Simulation summary

Calculations on a Ga atom (with a share of the trapped electrons; neighbours O at 1.86, 1.87 and 1.91 Å; nearest metal In at 2.64 Å; 2.85 Å from the defect) at interstitial H (charge -1; as a hydroxyl; nearest metals Zn at 2.7 Å, In at 2.8 Å, Ga at 2.8 Å, In at 3.0 Å and Zn at 3.1 Å) in amorphous InGaZnO4 with a low mass density of 5.24 g cm⁻³ with r2SCAN meta-GGA (remark: such values missed their lab check; a learned potential made the glass; metals trap two of the electrons, and in HSE06 such forms are almost never as stable as charge +1; includes a lasting rearrangement of the glass; the sign means little, as η is near 1) yield a quadrupole coupling C_Q of ⁷¹Ga of 15.8 MHz and a field-gradient asymmetry η of 0.89. Calculations on the gas-phase protolysis Ru(dmpd)2 + HCOOH → Ru(HCOO)(dmpd) + Hdmpd (Hdmpd: 2,4-dimethyl-1,3-pentadiene, dmpd: 2,4-dimethylpentadienyl) with r2SCAN-D4//ωB97X-D3(BJ) (remark: the same calculation in ωB97M-V missed its lab check on activation energies; the saddle lies below the separated products; part of the path wasn't followed, so the barrier may be higher) yield an activation enthalpy at 298 K (from separated reactants, singlet path) of 15.9 kJ/mol. With ωB97M-V//ωB97X-D3(BJ), we obtain for gas-phase cleavage of SnH3(OH)⁺ into SnH3 and OH with charge retention on OH (remark: not checked against measurements) a dissociation energy at 0 K of 6.56 eV. With optB88-vdW//rev-vdW-DF2, we obtain for the reaction Ru(C2H5)Cp(CO)2* + O* → Ru(C2H4)Cp(CO)2* + OH* on Ru(10-15) (remark: the same calculation in rev-vdW-DF2 missed its lab check) an activation barrier from the separately adsorbed reactants of 2.13 eV.